Computed values

PdTaGe (space group Pnma, No. 62) by r2SCAN → tantalum 5d density of states at the Fermi energy per eV per tantalum atom 0.85, palladium 4d density of states at the Fermi energy per eV per palladium atom 0.35, germanium 4s density of states at the Fermi energy per eV per germanium atom 0.012, germanium 4p density of states at the Fermi energy per eV per germanium atom 0.22
Fe₃MgB₂ (space group P6₄22, No. 181) by r2SCAN → density of electronic states at ε_F 0.39 per eV per atom
RhBa₂C₂ (space group P-3m1, No. 164) by r2SCAN → spectral width of the hyperbolic regime 0.00 eV, average interband ε₂ between 800 and 2500 nm 4.0
BiPd₆Ce (space group P4/mmm, No. 123) by r2SCAN → color coordinate L* 77, CIELAB a* -1, CIELAB b* -2, chroma C* 2
FeTaSi (space group P-62m, No. 189) by r2SCAN → mean Ta Bader volume 13.8 Å^3, mean Fe Bader volume 12.0 Å^3, mean Si Bader volume 15.1 Å^3
BaCu4SeS2 (space group P4/mmm) by r2SCAN → m_h (∥ ab) 0.68 mₑ, m*_h,∥c 8.3 mₑ
Mg6RuGa2 (space group P-62m) by r2SCAN → ⟨q_Bader⟩(Mg) 1.45 e, ⟨q_Bader⟩(Ru) -3.96 e, ⟨q_Bader⟩(Ga) -2.38 e
Cu₇Y₂ (space group R-3m, No. 166) by r2SCAN → spectral width of the hyperbolic regime 0.00 eV, average interband ε₂ between 800 and 2500 nm 42
AlGaPtSc (space group Cmc2₁, No. 36) by r2SCAN → Ga quadrupolar coupling magnitude 11.2 MHz, frequency of the uppermost Ga NQR line 5.70 MHz, V_zz at the Al nucleus 1.68 ×10²¹ V/m², (V_xx − V_yy)/V_zz at the Al site 0.12, Al quadrupolar coupling magnitude 5.96 MHz, frequency of the uppermost Al NQR line 1.78 MHz
C₁₀H₂₄AlNO (space group P-1, No. 2) by r²SCAN+rVV10 shifted to the HSE06 gap → energy at which direct absorption first reaches 1 per micrometre 5.73 eV, theoretical excess of the optical onset over the energy gap 0.23 eV, energy at which direct absorption first reaches 10 per micrometre 6.77 eV, coefficient of direct absorption for 589 nm light 0.00 per μm, maximum theoretical PV efficiency for a 0.5-micrometer-thick absorber (direct absorption only) 0.0 %
Cs₂U₂O₁₆Se₃ (space group P-42₁m, No. 113) by r²SCAN+SOC → valence-band spin-splitting energy 15 meV, conduction-band spin splitting 9 meV
Ga₂Cu₃Pt₃ (space group Pmmm, No. 47) by r2SCAN → unscreened plasma energy of the conduction electrons 5.01 eV, smallest principal Drude plasma energy ħω_p 3.96 eV, lowest plasmon energy ħω_pl 15.48 eV, plasmonic figure of merit −ε′/ε″ at 633 nm 0.34, solar absorptance α_s (opaque) 36 %, fraction of daylight transmitted by a 10-nm-thick film 24 %